Simulation summary

An O atom (neighbours Zn at 1.94 Å (which has 3 O), Zn at 1.98 Å (4 O), Zn at 2.01 Å (3 O), Zn at 2.04 Å (5 O); 2.34 Å from the defect) at an O vacancy (charge +1; the missing O was bonded to 1 In, 1 Ga and 2 Zn; nearest metals Zn at 1.6 Å, Ga at 1.9 Å, Zn at 2.3 Å, In at 3.0 Å and Ga at 3.2 Å) in amorphous InGaZnO4 was studied in r²SCAN (remark: a learned potential made the glass; the structure isn't a minimum in HSE06; this form is never the stable one in HSE06), where its net s spin on the atom (in its PAW sphere) equals 0.008 electrons and its net p spin on the atom (in its PAW sphere) equals 0.043 electrons.
An ordered monolayer of the carboxylic acid C19H38O2 (R-COOH → RCOO* + ½ H2, R = octadecyl) on clean Cu(100) was studied in rev-vdW-DF2 (remark: this kind of calculation missed its lab check), where its packing density with the lowest energy per molecule (out of 3.94, 4.51 and 5.26) equals 5.26 molecules/nm².
Within r2SCAN+rVV10, Ta(110)-supported Mo2 cluster (lowest form found, unreacted with the surface) (remark: this method missed its lab check) is found to have a binding energy per atom against isolated adatoms (positive if bound) of 0.24 eV, an energy to detach one atom as an isolated adatom of 0.47 eV, an energy per atom relative to the bulk metal of 0.90 eV and a binding energy per atom against free atoms (positive if bound) of 5.08 eV.
An O atom (in O2; bonded to O, and to Ru of the surface) of reacted O3 (split into O (on Ru) and O2 (on Ru)) on (2×2)-O/Ru(0001) (0.25 ML, hcp hollow) (coverage 0.99 per nm²) was studied in RPBE ΔSCF on r2SCAN+rVV10 geometries (remark: other products may be lower), where its core-level O 1s binding energy (from the Fermi level, calibrated to one measured line) equals 530.47 eV.
the aqueous In-N bond-breaking reaction between HCl and the [In(OH)3-NH2]⁻ cluster model of InN in caustic solution (3 further explicit waters, etchant at 1 mol/L, its parts already together, a path on which the metal first binds the new group) was studied in ωB97M-V/SMD//B3LYP-D4 (remark: this method missed its lab check; the metal has fewer neighbors than in many solids, so may react far more easily than its film; the metal may hold too few waters; ωB97M-V's barriers on metals are below measured ones), where its Gibbs energy barrier at 25 °C (largest rise from the reactants or any minimum reached first) equals 37.9 kJ/mol and its log10 of the Eyring rate per bond in s⁻¹ (25 °C, 1 mol/L of preassociated etchant) equals 6.2.
thermal ALD of IrSi on Si-terminated IrSi(011) (axes b < a < c) from IrCl(CO)3, then SiH3Cl (doses: 10 Pa for 2 s then 100 Pa for 10 s, with 5 s purges) was studied in a mean-field microkinetic model on RPBE//rev-vdW-DF2 (worse than guessing on published processes) (remark: this model missed its lab check; growth from the precursor alone may be false; the model has no sink for the precursor's carbon, so any that stays limits growth; some by-products' volatility is assumed; a dose's limit may be the assumed depth at some temperatures), where its lowest temperature of the ALD window (scanned from 50 to 400 °C) equals 325 °C.
MoCl5 adsorbed on a full inhibitor layer of pyrrole (bound by pyrrole → C4H4N* + ½ H2; 3.9 per nm²), less one molecule per cell, on pristine TiN(100) (1.78 nm² cell) was studied in optB88-vdW//r2SCAN+rVV10 (remark: not checked against measurements), where its molecular adsorption energy (negative if bound) equals -2.49 eV.
Within PBEsol ΔSCF on HSE06 geometries, a Si atom (bonded to 3 Si at 2.35 to 2.39 Å; 0.0 Å from the defect's centre; 0.3 Å into the Si from the Si/SiO2 interface at the channel's upper face) at a Si dangling bond (backed by three Si) (charge -1; 0.3 Å into the Si from the Si/SiO2 interface at the channel's upper face) in a stack of Al-doped HfO2/SiO2 gate stack on Si(001) (remark: atoms' shifts narrowly missed their lab check; one small model of the interface; the frozen core made Si's shifts 12% too large in test molecules) is found to have a core-level Si 2p binding-energy shift (relative to the mean line inside the Si without the defect) of -1.29 eV, an initial-state part of the Si 2p shift (relative to the mean line inside the Si without the defect) of -1.24 eV and a final-state (screening) part of the Si 2p shift (relative to the mean line inside the Si without the defect) of -0.05 eV.